V3Te2Se4 (Cm) | rMS-RPBEl (remark: doubtful: it includes the strain energy of another functional's geometry) | energy of mixing from VTe2 and VSe2 in the C2/m structure -13.48 meV/atom